First-principles data

With PBEsol ΔSCF on r²SCAN+rVV10 geometries, we obtain for a Cl atom (bonded to W; accepting an H bond from O; one of 5 alike) of intact adsorbed WCl6 on amorphous HfO2 with 6.7 OH per nm² (coverage 0.84 per nm²) (remark: its lab check passed, but had no case like this; one small patch, and a learned potential made the glass; at best metastable, as a reacted form is lower; a bond of the surface opens) a binding energy E_b of the chlorine 2p3/2 level with respect to the vacuum level of the surface without adsorbates (calibrated to one measured line) of 202.69 eV.